Computed values

| crystal | symmetry | case | functional | result |
|---|---|---|---|---|
| Pd5Zn2Cu | I4/mmm | - | DFT (PBEsol) | shear modulus (Hill average) 51.22 GPa; Young's modulus (Hill average) 140.3 GPa; elastic constant C11 197.6 GPa; elastic constant C12 176.5 GPa; elastic constant C13 163.6 GPa; elastic constant C33 209.2 GPa |
| orthorhombic Ca2 Cl3 F1 | #31 | - | PET-MAD-S 1.6 (machine-learned potential) | shear modulus (Hill average) 18.73 GPa; Young's modulus (Hill average) 46.63 GPa; highest zone-centre vibration of the computed cell 349.9 cm⁻¹; Poisson's ratio (Hill average) 0.244; longitudinal speed of sound in a polycrystal 4.564 km/s; transverse speed of sound in a polycrystal 2.654 km/s |
| trigonal Hf1 O8 Sr1 V2 | #164 | - | PET-MAD-S 1.6 (machine-learned potential) | shear modulus (Hill average) 27.16 GPa; Young's modulus (Hill average) 72.62 GPa; elastic constant C11 133.3 GPa; elastic constant C12 71.73 GPa; elastic constant C13 41.40 GPa; elastic constant C33 105.4 GPa |
| trigonal Cu8 Ni1 Ti3 | #164 | - | PET-OMat-S (machine-learned potential) | shear modulus (Hill average) 26.68 GPa; Young's modulus (Hill average) 74.86 GPa; elastic constant C11 174.7 GPa; elastic constant C12 118.1 GPa; elastic constant C13 85.48 GPa; elastic constant C33 228.8 GPa |
| hexagonal F6 Th1 Tl2 | #189 | - | SevenNet-l3i5 (machine-learned potential) | shear modulus (Hill average) 10.03 GPa; Young's modulus (Hill average) 27.94 GPa; elastic constant C11 53.41 GPa; elastic constant C12 43.32 GPa; elastic constant C13 24.12 GPa; elastic constant C33 104.6 GPa |
| monoclinic ordered Sr0.5Ca0.5I0.25Br1.75 | #8 | - | MACE-MPA-0+D3(BJ) (machine-learned potential) | shear modulus (Hill average) 6.64 GPa; Young's modulus (Hill average) 17.18 GPa; highest zone-centre vibration of the computed cell 206.7 cm⁻¹; energy of mixing from SrCaI4 and SrCaBr4 in the P2/m structure 2.796 meV/atom; Poisson's ratio (Hill average) 0.293 |
| NbRuIrMo | Pmmm | - | SevenNet-l3i5 (machine-learned potential) | shear modulus (Hill average) 57.22 GPa; Young's modulus (Hill average) 159.9 GPa; Poisson's ratio (Hill average) 0.398; longitudinal speed of sound in a polycrystal 5.137 km/s; transverse speed of sound in a polycrystal 2.118 km/s; elastic Debye temperature 285.0 K |
| monoclinic Li2 Na2 O4 Sn1 | #12 | - | SevenNet-l3i5+D3(BJ) (machine-learned potential) | shear modulus (Hill average) 40.62 GPa; Young's modulus (Hill average) 102.2 GPa; Poisson's ratio (Hill average) 0.258; longitudinal speed of sound in a polycrystal 5.736 km/s; transverse speed of sound in a polycrystal 3.274 km/s; elastic Debye temperature 475.6 K |
| trigonal O6 Se1 Sr1 Zr1 | #149 | - | MACE-MPA-0 (machine-learned potential) | shear modulus (Hill average) 37.64 GPa; Young's modulus (Hill average) 98.47 GPa; elastic constant C11 175.8 GPa; elastic constant C12 89.27 GPa; elastic constant C13 43.92 GPa; elastic constant C33 107.1 GPa |
| Ta3NbMn2 | Fmm2 | - | MACE-MPA-0 (machine-learned potential) | shear modulus (Hill average) 55.31 GPa; Young's modulus (Hill average) 154.0 GPa; highest zone-centre vibration of the computed cell 249.2 cm⁻¹; energy of mixing from Nb2Mn and Ta2Mn in the I4/mcm structure 1.730 meV/atom; Poisson's ratio (Hill average) 0.392; longitudinal speed of sound in a polycrystal 4.924 km/s |
| orthorhombic ordered Na0.5Li0.5CaAs0.5P0.5 | #25 | 1/1 SL | PET-OMat-S (machine-learned potential) | shear modulus (Hill average) 18.00 GPa; Young's modulus (Hill average) 46.16 GPa; highest zone-centre vibration of the computed cell 300.9 cm⁻¹; Poisson's ratio (Hill average) 0.282; longitudinal speed of sound in a polycrystal 5.019 km/s; transverse speed of sound in a polycrystal 2.766 km/s |
| tetragonal Au4 Sc1 Zr3 | #107 | - | MACE-MPA-0 (machine-learned potential) | shear modulus (Hill average) 39.45 GPa; Young's modulus (Hill average) 106.4 GPa; highest zone-centre vibration of the computed cell 200.7 cm⁻¹; Poisson's ratio (Hill average) 0.348; longitudinal speed of sound in a polycrystal 3.838 km/s; transverse speed of sound in a polycrystal 1.851 km/s |